DFT results

Within r2SCAN, tetragonal Zr5Hg3 (I4/mcm) is found to have a mean atomic volume of 22.0 A^3/atom.

Within r2SCAN, Ca4Bi6O13 (Amm2) is found to have a G of 29 GPa and a Young's modulus of 76 GPa.

orthorhombic Sr2Au3As (Imm2) was studied in r2SCAN, where its net magnetization equals 0.00 μB/atom.

Within r2SCAN+rVV10, against HSE06's band edges, As_S in monoclinic N2SeS2O2 (C2/c) is found to have an acceptor ionization energy ΔEA from the valence band edge of 1.15 eV and a depth of the defect's deepest level from the nearer band edge of 1.15 eV.

monoclinic Mg8Cu16H (Cm) (ISPIN = 1) was studied in r2SCAN, where its ΔHf equals -0.11 eV per atom.

Within PET-MAD, by classical dynamics, monoclinic Pd3Sn4 (C2/m) (temperature: 1200) is found to have a linear thermal expansivity α averaged over 300–1200 K in MD with a foundation potential of 17.3 10⁻⁶/K.

tetragonal ZrFe2Si2 (I4/mmm) was studied in r2SCAN, where its largest atom-resolved magnetic moment equals 2.56 Bohr magnetons, its saturation magnetization equals 0.00 T, its modulus of the electron spin polarization P(EF) equals 0.00 % and its energetic preference for ferromagnetism over the lowest-lying alternative ordering equals -14 meV per magnetic atom.

CuAu-ordered AISe was studied in r2SCAN, where its computed band gap equals 0.18 eV. As measured, AgInSe2 (I-42d) has a band gap of 1.18 eV.

Within derived from HSE06, and from the study of a defect (r2SCAN+rVV10, against HSE06's band edges), C_As in monoclinic Ca2CdAs2 (Cm) is found to have a formation energy ΔEf of the ionised C dopant at the VB maximum of 3.37 eV.

orthorhombic BaZn2O3 (Cmc21) was studied in G₀W₀@r2SCAN, before the exciton, where its one-shot GW bandgap before subtracting the exciton binding energy equals 3.98 eV.

The (110) facet of cubic yttrium zirconate (Fd-3m) was studied in r2SCAN, where its surface energy per unit area equals 1.34 J/m2.

Within r2SCANh, monoclinic Ba16Cu15InO24 (Cm) (ISPIN = 1) is found to have a ΔHf of -1.85 eV per atom.